Relaxed structures from a DFT study of Zr on Al's site next to a vacancy of Al in AlN (P63mc)

They can include metastable forms, forms that only their symmetry keeps from distorting, and reference structures, such as a clean host or a free molecule. Many lattices were held, and may come from another functional. Learned potentials proposed many of the starting structures, and made any amorphous part.

A supercell with the defect (78 Al, 80 N and 1 Zr atoms, charge -1, net moment 1 μB), relaxed in HSE06:
159
Lattice="-12.4285 0 0 6.2142 -5.3817 9.9579 -1.5536 13.4542 0" pbc="T T T"
Al -7.745 4.504 0.012
Al -4.66 4.484 0.007
Al -9.299 7.147 0.023
Al -12.436 7.165 0.006
Al -6.207 7.175 0.014
Al -3.128 7.153 0.011
Al -10.83 9.782 0.042
Al -1.6 9.798 0.017
Al -7.754 9.864 0.021
Al -4.672 9.856 0.012
Al -6.207 12.558 0.004
N -10.891 -0.889 1.853
N -7.729 -0.88 1.919
N -4.649 -0.891 1.907
N -1.557 -0.898 1.892
N -9.313 1.807 1.896
N -6.203 1.801 1.894
N -3.103 1.794 1.888
N -0.003 1.806 1.884
N -10.876 4.485 1.893
N -7.761 4.494 1.914
N -4.657 4.493 1.911
N -1.556 4.485 1.89
N -9.308 7.156 1.924
N -6.212 7.174 1.914
N -3.118 7.167 1.906
N -0.008 7.163 1.899
N -10.873 9.808 1.94
N -7.759 9.858 1.927
N -4.667 9.86 1.913
N -1.56 9.851 1.902
Al -10.87 11.655 2.397
Al -10.875 0.892 2.455
Al -7.758 0.903 2.483
Al -4.656 0.901 2.488
Al -1.549 0.898 2.477
Al -9.322 3.596 2.489
Al -6.21 3.587 2.485
Al -3.101 3.587 2.481
Al -0.002 3.595 2.487
Al -10.88 6.276 2.494
Al -7.75 6.281 2.537
Al -4.668 6.288 2.534
Al -1.563 6.274 2.5
Al -9.312 8.954 2.514
Al -6.211 8.956 2.534
Al -3.114 8.961 2.506
Al -0.009 8.953 2.51
Al -7.755 11.664 2.498
Al -4.658 11.659 2.493
Al -1.546 11.661 2.467
N -9.323 -1.793 4.346
N -6.206 -1.784 4.393
N -3.105 -1.782 4.388
N -0.001 -1.796 4.372
N -7.767 0.91 4.386
N -4.658 0.907 4.392
N -1.551 0.902 4.378
N 1.551 0.899 4.366
N -9.329 3.591 4.384
N -6.217 3.586 4.377
N -3.099 3.587 4.373
N -0.002 3.588 4.385
N -7.756 6.283 4.442
N -4.678 6.288 4.434
N -1.558 6.267 4.378
N 1.542 6.276 4.385
N -9.321 8.968 4.403
N -6.212 8.958 4.441
N -3.113 8.973 4.381
N -0.014 8.962 4.403
Al -7.778 -0.895 4.95
Al 1.557 -0.902 4.948
Al -4.656 4.494 4.94
Al -4.657 -0.889 4.98
Al -1.545 -0.894 4.969
Al -9.328 1.794 4.964
Al -6.215 1.8 4.979
Al -3.101 1.801 4.977
Al 0.003 1.795 4.968
Al -7.77 4.474 4.971
Al -1.556 4.49 4.984
Al 1.547 4.488 4.979
Al -9.338 7.176 4.981
Al -0.021 7.168 4.997
Al -7.774 9.876 4.98
Al -4.647 9.873 4.979
Al -1.568 9.862 4.993
Al 1.544 9.873 4.963
Al -3.106 7.176 5.057
Al -6.199 7.171 5.162
N -4.659 4.212 6.806
N 0.004 -3.552 6.888
N 3.096 -3.579 6.87
N -6.258 -3.521 6.865
N -3.092 -3.547 6.865
N -7.787 -0.879 6.859
N -4.658 -0.877 6.882
N -1.542 -0.881 6.87
N 1.555 -0.888 6.859
N -6.225 1.789 6.883
N -3.093 1.788 6.878
N 0.004 1.796 6.871
N 3.094 1.79 6.866
N -7.796 4.455 6.864
N -1.541 4.48 6.884
N 1.548 4.479 6.879
N -9.396 7.181 6.865
N 0.013 7.168 6.886
N -2.964 7.254 6.85
N -6.394 7.272 7.049
Al -7.872 6.256 7.404
Al 3.1 8.974 7.446
Al -6.234 9.07 7.401
Al -6.231 -1.752 7.457
Al -3.093 -1.771 7.464
Al 0.006 -1.783 7.465
Al 3.099 -1.791 7.453
Al -7.786 0.899 7.459
Al -4.656 0.914 7.471
Al -1.54 0.898 7.469
Al 1.549 0.892 7.461
Al -6.27 3.576 7.5
Al -3.048 3.575 7.509
Al 0.001 3.587 7.474
Al 3.082 3.572 7.469
Al -1.581 6.299 7.47
Al 1.522 6.273 7.476
Al -3.109 8.938 7.457
Al -0.016 8.964 7.452
N -4.637 -4.265 9.311
N 4.491 6.148 9.313
N -1.552 -4.478 9.381
N 1.56 -4.485 9.364
N 4.674 -4.489 9.358
N 0.007 -1.787 9.374
N 3.105 -1.791 9.362
N -6.23 -1.744 9.358
N -3.081 -1.737 9.368
N -4.657 0.91 9.374
N -1.534 0.898 9.369
N 1.545 0.884 9.364
N 4.648 0.905 9.362
N -3.066 3.537 9.391
N 3.073 3.544 9.37
N -6.223 3.582 9.385
N 0.003 3.576 9.375
N -1.499 6.26 9.382
N 1.532 6.264 9.377
N -4.478 6.145 9.583
Zr -6.135 7.13 9.554
Al 0.007 -3.587 9.947
Al 3.109 -3.588 9.943
Al -6.229 -3.529 9.945
Al -3.063 -3.518 9.956
Al -4.659 -0.884 9.951
Al 4.648 -0.881 9.954
Al -3.029 7.165 9.954
Al 3.062 7.165 9.956
